When Am2InSbO7 (Imma, No. 74) is calculated with DFT-r2SCAN, the saturation magnetization is 0.94 T.
When SnMnMg14 (Amm2, No. 38) is calculated with DFT-r2SCAN (remark: metallic, and in good metals electrons carry most of the heat), the bulk/shear modulus ratio is 1.72, the vl is 5.56 km/s, the shear-wave speed cs is 3.18 km/s, the average sound velocity is 3.53 km/s, the Debye temperature is 376 K and the minimum lattice thermal conductivity is 0.85 W/m-K.
We ran r2SCAN+rVV10 on In3Te (I4/mmm, No. 139) and found that its DOS-weighted average of E − EF over occupied Te 5p states is -2.84 eV.
When TiCo2Sr3O9 (C2, No. 5) is calculated with r2SCAN+U, the net spin moment is 0.40 μB per atom.
We ran DFT-r2SCAN on GaMg2AgS4 (I-42m, No. 121) and found that its elastic tensor component C11 is 82.6 GPa, its elastic tensor component C12 is 55.7 GPa, its elastic tensor component C13 is 55.0 GPa, its elastic tensor component C33 is 74.3 GPa, its elastic tensor component C44 is 29.6 GPa and its elastic tensor component C66 is 31.8 GPa.
We ran DFT-r2SCAN on NpMg2K3S6 (C2/m, No. 12) and found that its me* (DOS) is 8.2 m0, its effective density of states for electrons at room temperature is 5.9e+20 cm^-3, its gap to the next-higher conduction band in the same spin channel is 0.05 eV, its effective mass of holes is 12 m0, its density of states effective mass of holes is 8.1 m0 and its effective density of states for holes at room temperature is 5.8e+20 cm^-3.
We ran r2SCAN+rVV10 on C20H20CdN2O8 (P-1, No. 2) and found that its compression modulus is 21 GPa.
When WNb2Se2S4 (Cm, No. 8) is calculated with r2SCAN+rVV10, the formation energy is -1.02 eV atom⁻¹.
We ran DFT-r2SCAN on ReNa2H9 (Pnma, No. 62) and found that its V/N is 9.2 Å³ per atom.
We ran DFT-r2SCAN on Sn3Mg4Ba2Sb (P-4m2, No. 115) and found that its calculated energy gap including spin-orbit interaction is 0.00 eV.
When AuNi3Hf2 (P4mm, No. 99) is calculated with DFT-r2SCAN, the DOS(EF) is 0.37 per eV per atom.
Measurements on SiO2 (amorphous, fused silica) find a band gap of 9.0 eV (298 K). We ran DFT-HSE06 on silicon dioxide (SiO2) (C222_1, No. 20) and found that its calculated band-gap energy is 7.48 eV.
When Sn4AsSeS2 (P2/m, No. 10) is calculated with r2SCAN+rVV10, the DOS-weighted average of E − EF over occupied As 4p states is -3.04 eV, the Se 4p PDOS per atom integrated over occupied states is 4.5, the DOS-weighted average of E − EF over occupied Se 4p states is -3.63 eV, the S 3p PDOS per atom integrated over occupied states is 4.6 and the DOS-weighted average of E − EF over occupied S 3p states is -3.68 eV.
We ran DFT-r2SCAN on Nb3Ti3Sb2 (Pmm2, No. 25) and found that its compression modulus is 147 GPa.
When AmRb2Br6 (C2/m, No. 12) is calculated with r2SCAN+rVV10, the formation energy is -1.71 eV atom⁻¹.
We ran r2SCAN+rVV10 on MgY6Te8 (Fm-3m, No. 225) and found that its elastic tensor component C11 is 146 GPa, its elastic tensor component C12 is 15.6 GPa and its elastic tensor component C44 is 19.3 GPa.